{"formula": "ZrCuSn", "sg": "P63mc", "xc": "HISS", "density of states N(E) averaged over approximately E_F ± 0.2 eV [states/eV per atom]": 0.342}
{"formula": "CaRuCuSi2", "sg": "I-4m2", "xc": "DFT (r2SCAN)", "density of states N(E) averaged over approximately E_F ± 0.2 eV [states/eV per atom]": 0.517, "isotropically averaged Drude plasma energy [eV]": 4.267, "bare in-plane plasma frequency ω_p,ab [eV]": 4.532, "c-axis unscreened plasma energy [eV]": 3.679, "ρ × λ (directional average) [10⁻¹⁶ Ω m²]": 13.22, "resistivity–mean free path product in the basal plane [10⁻¹⁶ Ω m²]": 11.47}
{"formula": "Nb3Ru", "sg": "Fm-3m", "case": "at 15 GPa", "xc": "DFT (PBEsol)", "density of states N(E) averaged over approximately E_F ± 0.2 eV [states/eV per atom]": 0.501, "mean Fermi velocity ⟨v_F⟩ [10⁵ m/s]": 5.926}
{"formula": "Zr2TiTe6", "sg": "R-3", "xc": "DFT (LDA)", "density of states N(E) averaged over approximately E_F ± 0.2 eV [states/eV per atom]": 0.448}
{"formula": "rock-salt gallium(III) phosphide", "xc": "DFT (LDA)", "density of states N(E) averaged over approximately E_F ± 0.2 eV [states/eV per atom]": 0.523, "mean Fermi velocity ⟨v_F⟩ [10⁵ m/s]": 8.537, "energy difference ΔE with respect to the zincblende phase [meV/atom]": 346.7}
{"formula": "HfTaCu", "sg": "P4/mmm", "xc": "hybrid DFT (HSE06)", "density of states N(E) averaged over approximately E_F ± 0.2 eV [states/eV per atom]": 0.732}
{"formula": "ordered Mg3In0.5Al0.5", "sg": "Amm2", "xc": "hybrid DFT (HSE06)", "remark": "doubtful", "density of states N(E) averaged over approximately E_F ± 0.2 eV [states/eV per atom]": 0.403}
{"formula": "Ti2MoC", "sg": "C2/m", "xc": "HISS", "density of states N(E) averaged over approximately E_F ± 0.2 eV [states/eV per atom]": 0.400, "mean Fermi velocity ⟨v_F⟩ [10⁵ m/s]": 3.925}
{"formula": "YPd2As2", "sg": "P-3m1", "case": "keeping the YCu2As2 lattice", "xc": "optB88-vdW", "density of states N(E) averaged over approximately E_F ± 0.2 eV [states/eV per atom]": 0.577}
{"formula": "Ag", "sg": "Fm-3m", "lab value": "plasma energy 9.2 eV (optical constants)", "xc": "AM05", "density of states N(E) averaged over approximately E_F ± 0.2 eV [states/eV per atom]": 0.262, "mean Fermi velocity ⟨v_F⟩ [10⁵ m/s]": 14.22, "isotropically averaged Drude plasma energy [eV]": 9.203, "ρ × λ (directional average) [10⁻¹⁶ Ω m²]": 8.368}
{"formula": "LaIrCoO6", "sg": "P312", "xc": "DFT (r2SCAN)", "density of states N(E) averaged over approximately E_F ± 0.2 eV [states/eV per atom]": 0.147, "spin polarization near E_F [%]": -0.51, "maximum local spin moment [μ_B]": 0.991}
{"formula": "BaAu2Ga2", "sg": "I4/mmm", "case": "+2.25% uniaxial strain along [001], other dimensions held", "xc": "DFT (PBEsol)", "density of states N(E) averaged over approximately E_F ± 0.2 eV [states/eV per atom]": 0.578, "energy difference ΔE with respect to the unstrained lattice [meV/atom]": 3.088, "uniaxial normal stress (compression negative) [GPa]": 1.840}
{"formula": "In5PAs2Sb2", "sg": "C2/m", "case": "sheared by +4.5% between the [001] and [010] axes", "xc": "HISS", "density of states N(E) averaged over approximately E_F ± 0.2 eV [states/eV per atom]": 0.338, "energy difference ΔE with respect to the unstrained lattice [meV/atom]": 3.863, "σ_shear [GPa]": 1.127}
{"formula": "MgPd2Ag", "sg": "Fm-3m", "xc": "MVS", "density of states N(E) averaged over approximately E_F ± 0.2 eV [states/eV per atom]": 0.198, "mean Fermi velocity ⟨v_F⟩ [10⁵ m/s]": 9.848}
{"formula": "MgPd3Au2", "sg": "P-3m1", "case": "keeping the MgPd3Cu2 lattice", "xc": "HSEsol", "density of states N(E) averaged over approximately E_F ± 0.2 eV [states/eV per atom]": 0.142}
{"formula": "TiRu2RhAl2", "sg": "Cmmm", "xc": "LAK", "density of states N(E) averaged over approximately E_F ± 0.2 eV [states/eV per atom]": 0.319}
{"formula": "ScRh3", "sg": "P63/mmc", "xc": "AM05", "density of states N(E) averaged over approximately E_F ± 0.2 eV [states/eV per atom]": 0.791}
{"formula": "HgNi", "sg": "Pm-3m", "xc": "WC", "density of states N(E) averaged over approximately E_F ± 0.2 eV [states/eV per atom]": 0.623, "mean Fermi velocity ⟨v_F⟩ [10⁵ m/s]": 5.276}
{"formula": "DyMn2Si2", "sg": "I4/mmm", "xc": "PBEsol+SOC", "density of states N(E) averaged over approximately E_F ± 0.2 eV [states/eV per atom]": 1.765, "maximum local spin moment [μ_B]": 4.594, "largest magnitude of the atomic orbital moment μ_L [μ_B]": 2.750}
{"formula": "PtPd6Au", "sg": "Fm-3m", "xc": "WC", "density of states N(E) averaged over approximately E_F ± 0.2 eV [states/eV per atom]": 1.642}
{"formula": "Mg2SbN", "sg": "R-3m", "xc": "optB86b-vdW", "density of states N(E) averaged over approximately E_F ± 0.2 eV [states/eV per atom]": 0.132}
{"formula": "La2CuAu", "sg": "Amm2", "xc": "BEEF-vdW", "density of states N(E) averaged over approximately E_F ± 0.2 eV [states/eV per atom]": 0.997, "mean Fermi velocity ⟨v_F⟩ [10⁵ m/s]": 2.863}
{"formula": "MnFeZn4", "sg": "P4/mmm", "case": "+1.6% uniaxial strain along [100]", "xc": "vdW-DF", "density of states N(E) averaged over approximately E_F ± 0.2 eV [states/eV per atom]": 0.545, "spin polarization near E_F [%]": -28.67, "maximum local spin moment [μ_B]": 3.083}
{"formula": "InAlAsP", "sg": "Pmmn", "xc": "hybrid DFT (HSE06)", "remark": "doubtful: the cells may differ in a second way, such as a distortion that only some of them made, so their differences needn't come from the stated change", "density of states N(E) averaged over approximately E_F ± 0.2 eV [states/eV per atom]": 0.362}